Simulation summary

| formula | case | functional | remark | result |
|---|---|---|---|---|
| *HCOOH + *F → *HCOO + *HF on Mo(110) | - | harmonic transition-state theory on rev-vdW-DF2 | this method missed its lab check on barriers | 200 °C forward rate constant per site at unit coverages, log10(k/s⁻¹) 9.2; 300 °C forward rate constant per site at unit coverages, log10(k/s⁻¹) 10.2; 400 °C forward rate constant per site at unit coverages, log10(k/s⁻¹) 10.9; log10 of the reverse rate constant in s⁻¹ at 300 °C, per site at unit coverages 13.1 |
| reaction Ru(C6H6)(chd)* + O* → Ru(chd)* + cyclo[CH(O)CHCHCHCHCH]* on Ru(0001) | chd: 1,3-cyclohexadiene | harmonic transition-state theory on optB88-vdW//rev-vdW-DF2 | the same calculation in rev-vdW-DF2 missed its lab check on barriers; the path may rise further; only an estimate, as no saddle converged | 200 °C forward rate constant per site at unit coverages, log10(k/s⁻¹) 0.7; 300 °C forward rate constant per site at unit coverages, log10(k/s⁻¹) 2.7; 400 °C forward rate constant per site at unit coverages, log10(k/s⁻¹) 4.2; log10 of the reverse rate constant in s⁻¹ at 300 °C, per site at unit coverages -7.0 |
| dissociation of adsorbed CH3CH2C into adsorbed CH3CHC and H on Rh(111) | - | harmonic transition-state theory on optB88-vdW//rev-vdW-DF2 | the same calculation in rev-vdW-DF2 missed its lab check on barriers | log10 of the forward rate coefficient in s⁻¹ at 200 °C 5.1; log10 of the forward rate coefficient in s⁻¹ at 300 °C 6.4; log10 of the forward rate coefficient in s⁻¹ at 400 °C 7.4; log10 of the reverse rate constant in s⁻¹ at 300 °C, per site at unit coverages 7.1 |
| dissociation of adsorbed CH2CHCH into adsorbed CH2CHC and H on Ir(111) | - | harmonic transition-state theory on RPBE//rev-vdW-DF2 | - | log10 of the forward rate coefficient in s⁻¹ at 200 °C 10.4; log10 of the forward rate coefficient in s⁻¹ at 300 °C 10.9; log10 of the forward rate coefficient in s⁻¹ at 400 °C 11.2; log10 of the reverse rate constant in s⁻¹ at 300 °C, per site at unit coverages 8.5 |